Simulation summary

compound & space group & system & lab value & method & remark & result \\
\hline
atomic H adsorbed on bare Si0.5Ge0.5(100), with buckled dimers (p(2×2)) & - & coverage 0.82 per nm² & - & r2SCAN+rVV10 & this method missed its lab check; one random arrangement of the alloy & E_ads (negative for stable adsorption) -3.10 eV; ΔE_ads relative to ½ H2(g) -0.77 eV \\
Ru & Fm-3m & Ga on Ru's site at the intrinsic stacking fault on (111) & - & r2SCAN (VASP) & this method missed its lab check; the reference site may not be converged & Δγ per 1% of sites (dilute random solution estimate) 20.2 mJ/m² \\
α-cristobalite SiO2(101) with 4.9 single silanols per nm² & - & reaction O-SiH2I* + OH → O-SiH2(OH)* + I (ligand's substitution by a radical; following O-H* + SiH2I2 → O-SiH2I* + HI; the grafted Si is bonded to one O of the surface), 1.63 nm² cell & - & r2SCAN+rVV10 & - & Si–O distance for the bond formed in the reaction, in the product 1.66 Å \\
gaseous Se(SiH3)Cl & - & name: chloro(silyl)selenium & - & binary-encounter-Bethe (BEB) theory on Hartree-Fock orbitals with an ωB97M-V threshold & not checked against measurements & kiz (Maxwellian, Te = 2 eV) 3.9e-16 m³/s; kiz (Maxwellian, Te = 3 eV) 2.9e-15 m³/s; kiz (Maxwellian, Te = 5 eV) 1.8e-14 m³/s; kiz (Maxwellian, Te = 10 eV) 8.9e-14 m³/s \\
Ba3Al5 & P63/mmc & r2SCAN structure & - & PBEsol & - & average Fermi velocity 3.88 ×10⁵ m/s \\
Pt in place of one Ru atom in the top plane of the Al/Ru-terminated RuAl(110) surface & - & - & - & RPBE on rescaled rev-vdW-DF2 geometries & the same calculation in rev-vdW-DF2 missed its lab check on pure metals & Pt_Ru defect formation energy with chemical potentials from solid Pt and solid Ru -1.65 eV; impurity segregation energy, E(this site) − E(same site type 4.2 Å deep) -0.37 eV \\
diamond cubic Si & No. 227 & Pt on a lattice site, net spin 0 μB at charge 0 and 1 μB at charge -1 & - & HISS & the spin is unsure; the carrier changes its orbital on the way; from an extrapolated curve; such barriers missed their lab check, and real ones can be far lower & electron capture barrier Eb (classical, CCD, initial charge state q = 0) 0.10 eV \\
surface reaction CH3C(CH)CH3_ads → CH3C(C)CH3_ads + H_ads on CoAl(110), Al/Co termination & - & - & - & rev-vdW-DF2 & this method missed its lab check & activation barrier relative to the adsorbed reactant 0.06 eV \\
interstitial O in amorphous In-Zn oxide (In:Zn = 1:1) & - & at a site where it rests at charge 0 as a peroxide ion, with O bonded to Zn at 1.99 Å, Zn at 2.16 Å, In at 2.21 Å, and O bonded to Zn at 2.12 Å, Zn at 2.19 Å, In at 2.30 Å & - & HSE06 & a learned potential made the glass; not checked against measurements, and a related check on crystals missed; the RPA puts such levels lower in energy; one site in one model & Ec − ε(0/2-) 0.54 eV \\
wz-AlN:Zn,Ta with 8.33% Zn and 4.17% Ta as percentages of all cation sites & - & stress-free, one quasi-random Al42Zn4Ta2N48 cell & - & HSE06 & this method missed its lab check & computed band gap Eg (counting any defect levels) 4.14 eV \\
reaction W((CH3)3CN)2(N(CH3)2)2(g) + H2(g) → W(s) + 2 CH3C(CH2)CH3(g) + 2 CH3NCH2(g) + 2 NH3(g) & - & - & - & rev-vdW-DF2 & this method missed its lab check, putting depositions too far uphill & ΔE_elec of reaction 2.70 eV; free energy of reaction, ΔGr, at 200 °C and a partial pressure of 1 bar for each gas -0.64 eV; free energy of reaction, ΔGr, at 300 °C and a partial pressure of 1 bar for each gas -1.30 eV; free energy of reaction, ΔGr, at 400 °C and a partial pressure of 1 bar for each gas -1.96 eV \\
amorphous Al2O3 film surface with an areal OH density of 7.2/nm² & - & reaction Mo(cht)(CO)3 → Mo(cht)(CO)2* + CO (Mo(cht)(CO)3 = tricarbonyl(cycloheptatriene)molybdenum) at a full inhibitor layer of acetylacetone (enol) (bound by Hacac + OH* → C5H7O2* + H2O; 3.6 per nm²), less one molecule per cell,, 1.11 nm² cell, gas at 10 Pa & - & transition-state theory on rev-vdW-DF2//r2SCAN+rVV10 & not checked against measurements; a lower path may exist; an unconfirmed saddle; one patch of a glass that a learned potential made; the slab has a lower form; with estimated vibrations & log10 of net reaction events per site per second at 150 °C, disregarding competing reactions -31.5; log10 of net reaction events per site per second at 250 °C, disregarding competing reactions -25.9; log10 of net reaction events per site per second at 350 °C, disregarding competing reactions -22.1 \\
am-HfO2 with a surface OH concentration of 6.7 per nm² & - & F atom (bonded to W) of intact adsorbed WF6, coverage 0.84 per nm² & - & r2SCAN+rVV10 & one small patch, and a learned potential made the glass; partly dissociated, with a bond stretched by over 18%; a bond of the surface opens & d_F-W 1.93 Å; z − z(top heavy atom of the adsorbate-free surface) -0.9 Å \\
amorphous phase of In-Ga-Zn-O with 2:1:1 cation stoichiometry & - & In atom (neighbours O at 2.08, 2.12, 2.14, 2.18, 2.38 and 2.49 Å; nearest metal Ga at 3.06 Å; 2.59 Å from the defect) at interstitial H (charge +1; as a hydroxyl; nearest metals Zn at 2.6 Å, In at 2.6 Å, In at 2.6 Å, Zn at 3.0 Å and Ga at 3.0 Å) & - & r2SCAN ΔSCF & not checked against measurements; a learned potential made the glass; without the cell's charged background, about 0.2 eV higher per unit of positive charge & indium 3d core-level binding energy minus its mean value in the film without defects -0.02 eV \\
substitutional Zr on the Mo site in freestanding 2H-MoSe2 monolayer & - & - & - & HSE06 & such sites, shapes and spins missed their lab check & minimum Zr–Se distance for defect charge +1 2.64 Å; Bader net charge on zirconium in charge state +1 1.84 e; minimum Zr–Se distance for defect charge 0 2.62 Å; Bader net charge on zirconium in charge state 0 1.82 e; total spin magnetization for charge state -1 1 μB; minimum Zr–Se distance for defect charge -1 2.60 Å \\
cubic RhSi & No. 198 & Si antisite on the Rh site & - & r2SCAN & - & ΔV_rel, 128-site supercell 4.5 Å³; Q_Bader(Si), antisite 0.42 e \\
bare Ge(100), with buckled dimers (p(2×2)) & - & F atom (bonded to Ge of the surface; F-surface Ge 1.76 Å) of reacted XeF2 (split into Xe (with no bond to the surface) and 2 × F (on Ge)), coverage 0.78 per nm² & - & r2SCAN ΔSCF on r2SCAN+rVV10 geometries & not checked against measurements; other products may be lower & F 1s binding energy minus that of F bonded to Xe in gaseous XeF2 -2.42 eV; initial-state contribution to the F 1s core-level shift relative to F bonded to Xe in gas-phase XeF2 -0.57 eV; electronic relaxation part of the fluorine 1s XPS shift, referenced to F attached to Xe in XeF2 vapour -1.85 eV \\
aqueous cleavage of the Si-F bond of Si(OSiH3)(OH)2-F (a cluster model of fluorinated SiO2) by acid hydrolysis with H3O⁺ & - & 3 further explicit waters, etchant at 1 mol/L, associative path & - & r2SCAN-D4/SMD//B3LYP-D4 & this method missed its lab check; the change with temperature is unreliable; probably too high, as the hydronium must stay beside the bond & log10 of the pseudo-first-order Eyring rate constant per bond in s⁻¹ at 80 °C and 1 mol/L etchant -2.6; log10 of the pseudo-first-order Eyring rate constant per bond in s⁻¹ at 160 °C and 1 mol/L etchant -1.7 \\
IrSi(011) slab with one Sb atom substituted at the Ir site 0.6 Å below its Si-terminated surface & - & axes b < a < c, Sb relaxes off the site & - & RPBE on rescaled rev-vdW-DF2 geometries & the same calculation in rev-vdW-DF2 missed its lab check on pure metals; metastable, as the impurity lies lower away from the site & substitution energy of Sb for Ir (Sb referenced to gas-phase SbH3 minus 3/2 H2, Ir to solid Ir) -0.48 eV \\
amorphous InGaZnO4 & - & H atom (neighbours Zn at 1.63 Å (which has 3 O), Ga at 1.73 Å (3 O); nearest O at 2.47 and 2.71 Å; H at 2.26 Å) at an O vacancy holding two H (charge 0; as two H on metals; the missing O was bonded to 2 Ga and 1 Zn; nearest metals Ga at 1.7 Å, Ga at 1.9 Å, Zn at 2.0 Å, Zn at 3.8 Å and In at 3.9 Å) & - & HSE06 on r2SCAN geometries & such values missed their lab check, which had only other elements; a learned potential made the glass & NQCC C_Q for ²H 0.080 MHz; ηQ 0.23 \\
hydrogen at an interstitial site near the interface of nitrided SiO2 with the polar basal faces of 4H-SiC & - & 2.1 Å into the 4H-SiC from interface 2, the C face, (000-1), of 4H-SiC against nitrided SiO2, bonded to 1 C at charge +1, bonded to 1 C at charge -1 & - & HISS & one site in one model; the same calculation in HSE06 missed its lab check & effective correlation energy U (negative for negative-U behavior), charge state 0 0.60 eV \\
bare Mo(110) & - & trichloro(cyclopentadienyl)hafnium adsorbed, 1.12 nm² cell & - & r2SCAN+rVV10 & the adsorbed molecule has a nearly broken bond & shortest hafnium–molybdenum distance, from the molecule to the surface 2.79 Å; shortest chlorine–molybdenum distance, from the molecule to the surface 2.49 Å; maximum Hf-Cl bond elongation upon adsorption 27 %; total Bader charge of the adsorbed molecule -0.81 e \\
4H-SiC & P63mc & C on Si's site next to O on C's site, in its lowest form at each charge & - & HSE06 & not checked against measurements & ε(2+/+) − Ev 1.32 eV; pressure coefficient of ε(+2/+1) − EV 4 meV/GPa; ∂(E_CBM − ε(+2/+1))/∂P -2 meV/GPa \\
gas-phase reaction BH2Et → BHEt + H & - & - & - & ωB97M(2)//PBE0-D3(BJ) & not checked against measurements & ΔH_diss(298 K) of the bond 435.9 kJ mol⁻¹ \\
cubic GaAs & - & Ge substituting for Ga & GaAs (F-43m): defect level below the conduction band 6 meV (for Ge, donor), defect level below the conduction band 0.006 eV (for Ge, simple donor) & HSE06 + a hydrogenic model with r2SCAN's band mass & spin-orbit coupling matters here, and is left out; this method missed its lab check & ε(+/0) − Ev 1.36 eV; Ec − ε(+/0) 0.00 eV \\
β-Si3N4(0001) with 6.0 NH2/nm² and 6.0 NH/nm² & - & band of the antisymmetric N-H stretch of weakly hydrogen-bonded NH2 bonded to Si (2 modes per cell) at the reacting site before the step N-H* + SiMe2(NMe2)2 → N-SiMe2(NMe2)* + HNMe2, 1.5 nm² cell & - & r2SCAN+rVV10 & such values missed their lab check in r2SCAN+rVV10; rough for a hydrogen-bonded group & Morse-estimated fundamental ν01 3441 cm⁻¹ \\
homoepitaxial Cu adatom at a close-packed step of Cu(100), Mg solute atoms sitting in every other site of the step edge & - & - & - & transition-state theory on r2SCAN+rVV10 & this method missed its lab check on barriers; the search for paths was incomplete; the adatom is metastable, as it's lower once it enters or rearranges the surface; the added element's arrangement is assumed & jump rate per path over the step edge to the lower terrace at 25 °C 4.2 s⁻¹; jump rate per path over the step edge to the lower terrace at 100 °C 1400 s⁻¹; jump rate per path over the step edge to the lower terrace at 250 °C 1e+06 s⁻¹; jump rate per path over the step edge to the lower terrace at 400 °C 4e+07 s⁻¹ \\
N(CH3)2* on Al-terminated γ-TiAl(110) & - & 1.37 nm² cell & - & RPBE//rev-vdW-DF2 & not checked against measurements & adlayer energy of formation normalized per adsorbate, 5.1 adsorbates per nm², reference gases CH4, NH3 and H2 2.52 eV; adlayer energy of formation normalized per adsorbate, 5.8 adsorbates per nm², reference gases CH4, NH3 and H2 2.79 eV \\
gaseous SiCl3(acac) & - & name: (acetylacetonato)trichlorosilane & - & B2GP-PLYP-D3(BJ)//ωB97X-D3(BJ) & not checked against measurements & ionisation energy (vertical) 9.91 eV; adiabatic ionization energy (cation is a weakly bound complex of fragments) 8.72 eV; electron affinity (vertical) 0.94 eV; EA_ad 1.52 eV; anion VDE 1.97 eV \\
near-interface oxygen vacancy in a-SiO2/a-InGaZnO4 & - & 3.3 Å into the amorphous InGaZnO4 from interface 1 & - & HSE06 & one site in one model; one charge is only metastable; the glass itself may hold the carrier; includes a wider rearrangement of the stack; this method missed its lab check & (+1/0) charge transition level above the VBM of amorphous InGaZnO4 2.67 eV \\
hexagonal MgRh6P4 & No. 187 & r2SCAN structure & - & r2SCAN + SOC & - & product of bulk resistivity and electron mean free path for current along a, with constant mean free path 24.4 ×10⁻¹⁶ Ω m²; c-axis ρ₀λ figure of merit in the constant-mean-free-path approximation 24.9 ×10⁻¹⁶ Ω m²; product of bulk resistivity and electron mean free path ρ0λ (constant λ, conductivity averaged over directions) 24.5 ×10⁻¹⁶ Ω m² \\
first transition state in the aqueous cleavage of the Si-O bond of Si(OH)F2-OH by water & - & 3 further explicit waters, in pure water, associative path; at this point: Si-O forms & - & B3LYP-D4/C-PCM & - & Si–O distance to the leaving group 1.615 Å; abs(ν_imag) 45 cm⁻¹; incipient Si–O bond length 2.347 Å; ∠(forming bond, bond to LG) 87 ° \\